Computed values

Formula; Symmetry; System; Theory; Result
intermetallic Al8Sn; #139; -; r2SCAN+rVV10; electronic density of states near the Fermi level (within about 0.2 eV) 0.384 states/eV per atom
rubidium sodium arsenide (RbNa5As2); #71; +1% biaxial strain in the (010) plane; PBE0; calculated lowest direct band-gap energy E_dir 0.920 eV